First-principles data

| crystal | symmetry | case | method | remark | result |
|---|---|---|---|---|---|
| magnesium iridium zinc boride (Mg2Ir5ZnB2) | P4/mbm, no. 127 | substitutional platinum on the iridium site (14-fold site), 1 in 20 | r2SCAN | doubtful | energy of substitution -0.47 eV |
| geikielite (MgTiO3) | - | substitutional manganese on the titanium site, 1 in 14 | PBEsol | - | cell spin magnetic moment 3 μ_B; largest atomic spin magnetic moment 2.474 μ_B |
| wurtz-stannite Cu2CdSiS4 | - | substitutional antimony on the silicon site, 1 in 4 | r²SCAN+D3(BJ) | - | energy of substitution 2.76 eV |
| intermetallic NiAu2In | I4/mmm, no. 139 | (100) face, 4.0 Å film | HISS | - | calculated energy gap 0.00 eV |
| intermetallic BaPtGa3 | I4mm, no. 107 | (100) face, 6.7 Å film | PET-MAD-S 1.6 (machine-learned potential) | - | specific surface energy 0.84 J/m^2 |
| intermetallic CaNbRh2 | - | film, in (110) orientation,, about 9 Å thick (on the ordered crystal's own axes) | PBEsol | - | workfunction 3.64 eV |
| hafnium vanadium oxide (HfVO4) | - | film, in (001) orientation,, about 10 Å thick ({110} on the underlying tetragonal axes), with Se for the outermost O | r2SCAN | doubtful | workfunction 6.19 eV |
| intermetallic AuAg5In2 | Pbam, no. 55 | neutral indium on the silver site (site 2 of 3), 32-atom cell, from the pure elements | mBEEF | doubtful: it includes the strain energy of another functional's geometry | ΔE_f 0.25 eV |